{"compound": "Cu2ZnSiTeSe3", "space_group": "#8", "method": "AMSET without the carriers' screening of phonons (r²SCAN's bands fitted to HSE06's, with spin-orbit coupling)", "mobility of electrons at 600 K by AMSET [cm²/(V s)]": 200, "Seebeck coefficient with 10¹⁹ electrons per cm³ at 600 K by AMSET [μV/K]": -236, "mobility of electrons at 600 K by AMSET along the second-best axis [cm²/(V s)]": 206, "rate at which polar phonons scatter electrons in the pure crystal at 600 K [per ps]": 36.6, "share of polar phonons in the pure crystal's scattering of electrons at 600 K [%]": 90, "conductivity with 10¹⁹ electrons per cm³ at 600 K by AMSET [S/cm]": 206}
{"compound": "CuZn2InSe4", "space_group": "#121", "method": "AMSET without the carriers' screening of phonons (r²SCAN's bands fitted to HSE06's, with spin-orbit coupling)", "mobility of electrons at 600 K by AMSET [cm²/(V s)]": 246, "peak power factor with electrons at 600 K by AMSET [μW/(cm K²)]": 5.7, "Seebeck coefficient with 10¹⁹ electrons per cm³ at 600 K by AMSET [μV/K]": -145, "peak figure of merit with electrons at 600 K for an assumed lattice": 0.28, "mobility of electrons at 600 K by AMSET along the second-best axis [cm²/(V s)]": 248, "rate at which polar phonons scatter electrons in the pure crystal at 600 K [per ps]": 49.7}
{"compound": "Sc3InSe6", "space_group": "#146", "method": "AMSET without the carriers' screening of phonons (r²SCAN's bands fitted to HSE06's, with spin-orbit coupling)", "mobility of electrons at 600 K by AMSET [cm²/(V s)]": 6, "peak power factor with electrons at 600 K by AMSET [μW/(cm K²)]": 11.0, "Seebeck coefficient with 10¹⁹ electrons per cm³ at 600 K by AMSET [μV/K]": -491, "peak figure of merit with electrons at 600 K for an assumed lattice": 0.53, "mobility of electrons at 600 K by AMSET along the second-best axis [cm²/(V s)]": 8, "rate at which polar phonons scatter electrons in the pure crystal at 600 K [per ps]": 283.9}
{"compound": "Cd5OS4", "space_group": "#119", "method": "AMSET without the carriers' screening of phonons (r²SCAN's bands fitted to HSE06's, with spin-orbit coupling)", "mobility of electrons at 600 K by AMSET [cm²/(V s)]": 79, "peak power factor with electrons at 600 K by AMSET [μW/(cm K²)]": 3.1, "Seebeck coefficient with 10¹⁹ electrons per cm³ at 600 K by AMSET [μV/K]": -174, "peak figure of merit with electrons at 600 K for an assumed lattice": 0.16, "mobility of electrons at 600 K by AMSET along the second-best axis [cm²/(V s)]": 78, "rate at which polar phonons scatter electrons in the pure crystal at 600 K [per ps]": 106.0}
{"compound": "ZnPtO3", "space_group": "#148", "method": "AMSET without the carriers' screening of phonons (r²SCAN's bands fitted to HSE06's, with spin-orbit coupling)", "mobility of electrons at 600 K by AMSET [cm²/(V s)]": 4, "peak power factor with electrons at 600 K by AMSET [μW/(cm K²)]": 10.5, "Seebeck coefficient with 10¹⁹ electrons per cm³ at 600 K by AMSET [μV/K]": -527, "peak figure of merit with electrons at 600 K for an assumed lattice": 0.50, "mobility of electrons at 600 K by AMSET along the second-best axis [cm²/(V s)]": 4, "rate at which polar phonons scatter electrons in the pure crystal at 600 K [per ps]": 254.4}
{"compound": "CsSO2F", "space_group": "#62", "method": "AMSET without the carriers' screening of phonons (r²SCAN's bands fitted to HSE06's, with spin-orbit coupling)", "mobility of electrons at 600 K by AMSET [cm²/(V s)]": 0.0, "peak power factor with electrons at 600 K by AMSET [μW/(cm K²)]": 0.1, "Seebeck coefficient with 10¹⁹ electrons per cm³ at 600 K by AMSET [μV/K]": -563, "peak figure of merit with electrons at 600 K for an assumed lattice": 0.01, "mobility of electrons at 600 K by AMSET along the second-best axis [cm²/(V s)]": 0.0, "rate at which polar phonons scatter electrons in the pure crystal at 600 K [per ps]": 3572.1}
{"compound": "sulvanite-type Cu3VSe4", "system": "temperature: 600, carriers: electrons, doping: 19", "method": "AMSET, without screening, in r²SCAN with spin-orbit coupling", "mobility of electrons at 600 K by AMSET [cm²/(V s)]": 10, "Seebeck coefficient with 10¹⁹ electrons per cm³ at 600 K by AMSET [μV/K]": -553, "peak power factor with electrons at 600 K by AMSET [μW/(cm K²)]": 13.3}
{"compound": "Ag2MgSiTe4", "space_group": "#121", "method": "AMSET without the carriers' screening of phonons (r²SCAN's bands fitted to HSE06's, with spin-orbit coupling)", "mobility of electrons at 600 K by AMSET [cm²/(V s)]": 123, "peak power factor with electrons at 600 K by AMSET [μW/(cm K²)]": 8.6, "Seebeck coefficient with 10¹⁹ electrons per cm³ at 600 K by AMSET [μV/K]": -240, "peak figure of merit with electrons at 600 K for an assumed lattice": 0.38, "mobility of electrons at 600 K by AMSET along the second-best axis [cm²/(V s)]": 128, "rate at which polar phonons scatter electrons in the pure crystal at 600 K [per ps]": 47.0}
{"compound": "Li2GeSe3", "space_group": "Cmc21", "method": "AMSET without the carriers' screening of phonons (r²SCAN's bands fitted to HSE06's, with spin-orbit coupling)", "mobility of electrons at 600 K by AMSET [cm²/(V s)]": 9, "peak power factor with electrons at 600 K by AMSET [μW/(cm K²)]": 5.6, "Seebeck coefficient with 10¹⁹ electrons per cm³ at 600 K by AMSET [μV/K]": -427, "peak figure of merit with electrons at 600 K for an assumed lattice": 0.30, "mobility of electrons at 600 K by AMSET along the second-best axis [cm²/(V s)]": 8, "rate at which polar phonons scatter electrons in the pure crystal at 600 K [per ps]": 211.4}
{"compound": "MgHgTe2", "space_group": "#122", "system": "temperature: 600, bands: hse06, carriers: electrons, doping: 19", "method": "AMSET without the carriers' screening of phonons (r²SCAN's bands fitted to HSE06's, with spin-orbit coupling)", "mobility of electrons at 600 K by AMSET [cm²/(V s)]": 103, "mobility of electrons at 600 K by AMSET along the second-best axis [cm²/(V s)]": 103, "share of polar phonons in the pure crystal's scattering of electrons at 600 K [%]": 97, "rate at which polar phonons scatter electrons in the pure crystal at 600 K [per ps]": 112.2, "mobility with 10¹⁹ electrons per cm³ at 600 K by AMSET [cm²/(V s)]": 84, "conductivity with 10¹⁹ electrons per cm³ at 600 K by AMSET [S/cm]": 135}
{"compound": "Cu2InAlSe2S2", "space_group": "#1", "method": "AMSET without the carriers' screening of phonons (r²SCAN's bands fitted to HSE06's, with spin-orbit coupling)", "mobility of electrons at 600 K by AMSET [cm²/(V s)]": 148, "peak power factor with electrons at 600 K by AMSET [μW/(cm K²)]": 6.1, "Seebeck coefficient with 10¹⁹ electrons per cm³ at 600 K by AMSET [μV/K]": -185, "peak figure of merit with electrons at 600 K for an assumed lattice": 0.29, "mobility of electrons at 600 K by AMSET along the second-best axis [cm²/(V s)]": 149, "rate at which polar phonons scatter electrons in the pure crystal at 600 K [per ps]": 55.3}
{"compound": "KLiZnO2", "space_group": "C2/m", "method": "AMSET without the carriers' screening of phonons (r²SCAN's bands fitted to HSE06's, with spin-orbit coupling)", "mobility of electrons at 600 K by AMSET [cm²/(V s)]": 11, "peak power factor with electrons at 600 K by AMSET [μW/(cm K²)]": 1.5, "Seebeck coefficient with 10¹⁹ electrons per cm³ at 600 K by AMSET [μV/K]": -254, "peak figure of merit with electrons at 600 K for an assumed lattice": 0.08, "mobility of electrons at 600 K by AMSET along the second-best axis [cm²/(V s)]": 11, "rate at which polar phonons scatter electrons in the pure crystal at 600 K [per ps]": 378.9}